crystal, system, theory, remark, result
gaseous AsH2(NEtMe), name: (ethylmethylamino)arsine, G0W0@ωB97X-D3(BJ)//ωB97X-D3(BJ), not checked against measurements, "IE of occupied level 12, numbered from the top with degenerate levels merged 20.7 eV; IE of occupied level 13, numbered from the top with degenerate levels merged 21.9 eV; IE of occupied level 14, numbered from the top with degenerate levels merged 24.0 eV; IE of occupied level 15, numbered from the top with degenerate levels merged 27.8 eV"
gaseous SiH3(nBu), name: butylsilane, G0W0@ωB97X-D3(BJ)//ωB97X-D3(BJ), not checked against measurements, "IE of occupied level 12, numbered from the top with degenerate levels merged 20.9 eV; IE of occupied level 13, numbered from the top with degenerate levels merged 23.4 eV; IE of occupied level 14, numbered from the top with degenerate levels merged 25.3 eV"
gaseous GeCl3(NHMe), name: trichloro(methylamino)germane, G0W0@ωB97X-D3(BJ)//ωB97X-D3(BJ), not checked against measurements, "IE of occupied level 12, numbered from the top with degenerate levels merged 22.5 eV; IE of occupied level 13, numbered from the top with degenerate levels merged 25.1 eV; IE of occupied level 14, numbered from the top with degenerate levels merged 26.2 eV; IE of occupied level 15, numbered from the top with degenerate levels merged 28.1 eV"
gaseous S(OH)(OEt), name: ethoxo(hydroxo)sulfur, G0W0@ωB97X-D3(BJ)//ωB97X-D3(BJ), not checked against measurements, "IE of occupied level 12, numbered from the top with degenerate levels merged 20.6 eV; IE of occupied level 13, numbered from the top with degenerate levels merged 22.2 eV; IE of occupied level 14, numbered from the top with degenerate levels merged 24.9 eV; IE of occupied level 15, numbered from the top with degenerate levels merged 31.8 eV; IE of occupied level 16, numbered from the top with degenerate levels merged 33.0 eV"